First-principles data

We ran PBEsol+SOC on CsAgAlF$_6$ in C2 and found that its electronic DOS in a window of about ±0.2 eV centered on the Fermi energy is 0.701 states/eV per atom.

When SrBaAl$_2$ in Amm2 is calculated with r2SCAN meta-GGA, the electronic DOS in a window of about ±0.2 eV centered on the Fermi energy is 1.008 states/eV per atom, the ⟨v$_F$⟩ is 2.693 10⁵ m/s, the direction-averaged Drude plasma frequency is 2.650 eV and the (ρλ)_avg over directions is 22.44 10⁻¹⁶ Ω m².

We ran vdW-DF3-opt1 on TaNbAsP in Pmm2 and found that its electronic DOS in a window of about ±0.2 eV centered on the Fermi energy is 0.098 states/eV per atom.

When Ni$_3$Sn in P6$_3$/mmc (+1.2% uniaxial strain along [1-100]) is calculated with DFT-LDA, the electronic DOS in a window of about ±0.2 eV centered on the Fermi energy is 0.607 states/eV per atom.

We ran HSE06 hybrid DFT on ScHfZnGa in P4mm and found that its electronic DOS in a window of about ±0.2 eV centered on the Fermi energy is 0.248 states/eV per atom and its ⟨v$_F$⟩ is 3.389 10⁵ m/s.

We ran MS0 on PdIn$_2$ in I4/mcm (+0.8% biaxial strain in the (100) plane) and found that its electronic DOS in a window of about ±0.2 eV centered on the Fermi energy is 0.360 states/eV per atom.

When Ba$_2$Zn$_2$SiPb in P$\bar{6}$m2 is calculated with optB86b-vdW, the electronic DOS in a window of about ±0.2 eV centered on the Fermi energy is 0.343 states/eV per atom.

When C$_2$GeSi$_7$ in R3m is calculated with r2SCAN meta-GGA, the electronic DOS in a window of about ±0.2 eV centered on the Fermi energy is 0.104 states/eV per atom.

We ran TM on NiAl$_4$Ga in P4/mmm and found that its electronic DOS in a window of about ±0.2 eV centered on the Fermi energy is 0.246 states/eV per atom.

We ran DFT-LDA on HgP$_2$ in P$\bar{3}$m1 (remark: doubtful: it relaxed to a cell whose proportions differ from the given one's by over 8%) and found that its electronic DOS in a window of about ±0.2 eV centered on the Fermi energy is 0.180 states/eV per atom, its ⟨v$_F$⟩ is 6.667 10⁵ m/s, its arithmetic mean of the Voigt and Reuss shear moduli is 12.33 GPa, its polycrystalline Young's modulus (Hill) is 33.13 GPa, its C$_{11}$ is 121.4 GPa and its C$_{12}$ is 28.65 GPa.

When Sc$_4$LiCu in Cmmm is calculated with SCAN+rVV10 (remark: doubtful: the run may have ended in a false, metastable or unconverged electronic or spin state), the electronic DOS in a window of about ±0.2 eV centered on the Fermi energy is 1.581 states/eV per atom.

We ran DFT (PBEsol) on Pd2GeSi in Pmc21 and found that its electronic DOS in a window of about ±0.2 eV centered on the Fermi energy is 0.237 states/eV per atom, its arithmetic mean of the Voigt and Reuss shear moduli is 62.41 GPa, its polycrystalline Young's modulus (Hill) is 165.3 GPa, its Poisson's ratio (Voigt–Reuss–Hill average) is 0.325, its polycrystalline longitudinal sound velocity is 5.294 km/s and its isotropic aggregate V$_S$ is 2.698 km/s.

When La$_2$Rh$_3$Ge in R$\bar{3}$m (-4.5% biaxial strain in the (0001) plane, other dimensions held) is calculated with HSEsol, the electronic DOS in a window of about ±0.2 eV centered on the Fermi energy is 0.397 states/eV per atom, the E$_{strain}$ is 76.76 meV atom⁻¹ and the average in-plane stress (tensile positive) is -16.90 GPa.

When MoRh$_6$Al in P4/mmm is calculated with r2SCAN meta-GGA, the electronic DOS in a window of about ±0.2 eV centered on the Fermi energy is 0.586 states/eV per atom.

When CdI2-type titanium ditelluride (+4.5% shear strain between [1-100] and [11-20]) is calculated with rVV10, the electronic DOS in a window of about ±0.2 eV centered on the Fermi energy is 0.520 states/eV per atom, the ⟨v$_F$⟩ is 3.716 10⁵ m/s, the E$_{strain}$ is 4.656 meV atom⁻¹ and the shear stress τ is 1.246 GPa.

We ran DFT (PBEsol) on TiZrSb in I4mm and found that its electronic DOS in a window of about ±0.2 eV centered on the Fermi energy is 1.008 states/eV per atom, its ⟨v$_F$⟩ is 2.494 10⁵ m/s, its arithmetic mean of the Voigt and Reuss shear moduli is 63.14 GPa, its polycrystalline Young's modulus (Hill) is 161.2 GPa, its C$_{11}$ is 177.7 GPa and its C$_{12}$ is 101.5 GPa.

We ran r2SCAN meta-GGA on Zn2NiCu in P4/mmm and found that its electronic DOS in a window of about ±0.2 eV centered on the Fermi energy is 0.374 states/eV per atom, its ⟨v$_F$⟩ is 7.125 10⁵ m/s, its direction-averaged Drude plasma frequency is 7.328 eV, its free-carrier plasma energy in the ab plane is 6.548 eV, its Drude plasma energy ħω_p along the c axis is 8.681 eV and its (ρλ)_avg over directions is 8.359 10⁻¹⁶ Ω m².

We ran r2SCAN meta-GGA on LiZrBi in P4/nmm (on the lattice of ScZrBi) and found that its electronic DOS in a window of about ±0.2 eV centered on the Fermi energy is 0.860 states/eV per atom.

When CoAlSb in F$\bar{4}$3m is calculated with r2SCAN meta-GGA, the electronic DOS in a window of about ±0.2 eV centered on the Fermi energy is 0.439 states/eV per atom and the ⟨v$_F$⟩ is 6.529 10⁵ m/s.

When NbWPd$_2$ in Pmmm is calculated with r2SCAN meta-GGA, the electronic DOS in a window of about ±0.2 eV centered on the Fermi energy is 0.644 states/eV per atom, the direction-averaged Drude plasma frequency is 5.857 eV and the (ρλ)_avg over directions is 9.323 10⁻¹⁶ Ω m².

We ran r2SCAN meta-GGA on Au$_4$AgSn$_3$ in Pmm2 (+2% uniaxial strain along [001], other dimensions held) and found that its electronic DOS in a window of about ±0.2 eV centered on the Fermi energy is 0.375 states/eV per atom, its E$_{strain}$ is 2.527 meV atom⁻¹ and its uniaxial stress (tension positive) is 1.766 GPa.

We ran HSE06 hybrid DFT on SrZrPd2 in P4/mmm and found that its electronic DOS in a window of about ±0.2 eV centered on the Fermi energy is 0.555 states/eV per atom.

When Al (aluminum) in Cmcm is calculated with DFT (PBEsol), the electronic DOS in a window of about ±0.2 eV centered on the Fermi energy is 0.397 states/eV per atom and the ⟨v$_F$⟩ is 12.96 10⁵ m/s.

When HfZrAuZn in P4mm is calculated with DFT (PBEsol), the electronic DOS in a window of about ±0.2 eV centered on the Fermi energy is 0.863 states/eV per atom, the ⟨v$_F$⟩ is 2.671 10⁵ m/s, the arithmetic mean of the Voigt and Reuss shear moduli is 27.15 GPa, the polycrystalline Young's modulus (Hill) is 76.20 GPa, the C$_{11}$ is 143.9 GPa and the C$_{12}$ is 116.7 GPa.

When Ni$_3$ZnC in Pm$\bar{3}$m (+0.8% biaxial strain in the (001) plane) is calculated with r2SCAN-L, the electronic DOS in a window of about ±0.2 eV centered on the Fermi energy is 0.959 states/eV per atom, the E$_{strain}$ is 1.640 meV atom⁻¹ and the average in-plane stress (tensile positive) is 3.030 GPa.

We ran HSE06 hybrid DFT on HfCoGe2Si2 in R3m and found that its electronic DOS in a window of about ±0.2 eV centered on the Fermi energy is 0.207 states/eV per atom.

When Pt$_2$Au$_3$ in R$\bar{3}$m (+2% biaxial strain in the (0001) plane, other dimensions held) is calculated with r2SCAN meta-GGA, the electronic DOS in a window of about ±0.2 eV centered on the Fermi energy is 0.460 states/eV per atom, the E$_{strain}$ is 17.13 meV atom⁻¹ and the average in-plane stress (tensile positive) is 7.679 GPa.

We ran DFT-LDA on Mg$_2$Ni$_3$In in R$\bar{3}$m and found that its electronic DOS in a window of about ±0.2 eV centered on the Fermi energy is 0.624 states/eV per atom.

When CuO (cupric oxide) in P4$_2$/mmc (+3% biaxial strain in the (100) plane) is calculated with vdW-DF-cx, the electronic DOS in a window of about ±0.2 eV centered on the Fermi energy is 0.558 states/eV per atom, the ⟨v$_F$⟩ is 2.919 10⁵ m/s, the E$_{strain}$ is 18.09 meV atom⁻¹ and the average in-plane stress (tensile positive) is 8.771 GPa.

We ran r2SCAN meta-GGA on L12 PtNi$_3$ (+1.5% biaxial strain in the (001) plane, other dimensions held) and found that its electronic DOS in a window of about ±0.2 eV centered on the Fermi energy is 1.250 states/eV per atom, its ⟨v$_F$⟩ is 2.916 10⁵ m/s, its spin polarization P close to the Fermi level is -74.59 %, its largest local magnetic moment (spin contribution) is 0.905 Bohr magnetons, its E$_{strain}$ is 7.989 meV atom⁻¹ and its average in-plane stress (tensile positive) is 6.800 GPa.

When CoNiAgIr in Pmm2 (+1% uniaxial strain along [010], other dimensions held) is calculated with DFT-LDA, the electronic DOS in a window of about ±0.2 eV centered on the Fermi energy is 1.462 states/eV per atom, the ⟨v$_F$⟩ is 1.955 10⁵ m/s, the spin polarization P close to the Fermi level is -41.97 % and the largest local magnetic moment (spin contribution) is 1.596 Bohr magnetons.

We ran HSE06 hybrid DFT on B2 ruthenium aluminide in Pm$\bar{3}$m (-2.4% uniaxial strain along [001]) and found that its electronic DOS in a window of about ±0.2 eV centered on the Fermi energy is 0.600 states/eV per atom and its ⟨v$_F$⟩ is 6.962 10⁵ m/s.